{"formula": "gaseous NHCl2⁻", "case": "doublet, in loosely held pieces, anion of: dichloroamine", "xc": "ωB97X-D3(BJ)", "lowest Hirshfeld spin population (Nα − Nβ) on one Cl atom": 0.00, "highest Hirshfeld spin population among the chlorine atoms": 0.18}
{"formula": "gaseous Nb(vinyl)Cl4⁻", "case": "doublet, anion of: tetrachloro(vinyl)niobium", "xc": "ωB97X-D3(BJ)", "lowest Hirshfeld spin population (Nα − Nβ) on one Cl atom": 0.00, "highest Hirshfeld spin population among the chlorine atoms": 0.06}
{"formula": "gaseous IrFCl2⁻", "case": "doublet, anion of: dichlorofluoroiridium", "xc": "ωB97X-D3(BJ)", "lowest Hirshfeld spin population (Nα − Nβ) on one Cl atom": -0.01, "highest Hirshfeld spin population among the chlorine atoms": 0.08}
{"formula": "gaseous GeFCl3⁻", "case": "doublet, anion of: trichlorofluorogermane", "xc": "ωB97X-D3(BJ)", "lowest Hirshfeld spin population (Nα − Nβ) on one Cl atom": 0.09, "highest Hirshfeld spin population among the chlorine atoms": 0.23}
{"formula": "gaseous NbOCl3⁺", "case": "doublet, cation of: trichlorooxoniobium", "xc": "ωB97X-D3(BJ)", "lowest Hirshfeld spin population (Nα − Nβ) on one Cl atom": 0.01, "highest Hirshfeld spin population among the chlorine atoms": 0.10}
{"formula": "gaseous IrHCl3", "case": "name: trichlorohydridoiridium", "xc": "ωB97X-D3(BJ)", "lowest Hirshfeld spin population (Nα − Nβ) on one Cl atom": 0.12, "highest Hirshfeld spin population among the chlorine atoms": 0.14}
{"formula": "gaseous WHCl2⁻", "case": "quintet, anion of: dichlorohydridotungsten", "xc": "ωB97X-D3(BJ)", "lowest Hirshfeld spin population (Nα − Nβ) on one Cl atom": 0.15, "highest Hirshfeld spin population among the chlorine atoms": 0.17}
{"formula": "gaseous TaCl3Br2⁻", "case": "doublet, anion of: dibromotrichlorotantalum", "xc": "ωB97X-D3(BJ)", "lowest Hirshfeld spin population (Nα − Nβ) on one Cl atom": 0.01, "highest Hirshfeld spin population among the chlorine atoms": 0.07, "Hirshfeld spin density on each bromine atom": 0.06}
{"formula": "gaseous Ta(NEt)Cl3⁺", "case": "doublet, cation of: trichloro(ethylimido)tantalum", "xc": "ωB97X-D3(BJ)", "lowest Hirshfeld spin population (Nα − Nβ) on one Cl atom": -0.01, "highest Hirshfeld spin population among the chlorine atoms": 0.05}
{"formula": "gaseous Ta(CH2Ph)Cl4⁺", "case": "doublet, cation of: (benzyl)tetrachlorotantalum", "xc": "ωB97X-D3(BJ)", "lowest Hirshfeld spin population (Nα − Nβ) on one Cl atom": 0.01, "highest Hirshfeld spin population among the chlorine atoms": 0.03}
{"formula": "gaseous WHCl5⁺", "case": "doublet, rearranged, cation of: pentachlorohydridotungsten", "xc": "ωB97X-D3(BJ)", "lowest Hirshfeld spin population (Nα − Nβ) on one Cl atom": 0.01, "highest Hirshfeld spin population among the chlorine atoms": 0.10}
{"formula": "gaseous NbOCl3⁻", "case": "doublet, anion of: trichlorooxoniobium", "xc": "ωB97X-D3(BJ)", "lowest Hirshfeld spin population (Nα − Nβ) on one Cl atom": 0.03, "highest Hirshfeld spin population among the chlorine atoms": 0.08}
{"formula": "gaseous VEtCl3", "case": "name: trichloro(ethyl)vanadium", "xc": "ωB97X-D3(BJ)", "lowest Hirshfeld spin population (Nα − Nβ) on one Cl atom": 0.00, "highest Hirshfeld spin population among the chlorine atoms": 0.03}
{"formula": "gaseous TaF2Cl3⁻", "case": "doublet, anion of: trichlorodifluorotantalum", "xc": "ωB97X-D3(BJ)", "lowest Hirshfeld spin population (Nα − Nβ) on one Cl atom": 0.06, "highest Hirshfeld spin population among the chlorine atoms": 0.07}
{"formula": "gaseous W(iPr)Cl5⁻", "case": "doublet, anion of: pentachloro(isopropyl)tungsten", "xc": "ωB97X-D3(BJ)", "lowest Hirshfeld spin population (Nα − Nβ) on one Cl atom": 0.02, "highest Hirshfeld spin population among the chlorine atoms": 0.07}
{"formula": "gaseous W(tBu)Cl5⁻", "case": "doublet, anion of: (tert-butyl)pentachlorotungsten", "xc": "ωB97X-D3(BJ)", "lowest Hirshfeld spin population (Nα − Nβ) on one Cl atom": 0.01, "highest Hirshfeld spin population among the chlorine atoms": 0.07}